DFT results

At the DFT (PBEsol) level, Nb2CP MAX phase shows a density of states within about 0.2 eV of the Fermi level of 0.327 states/eV per atom.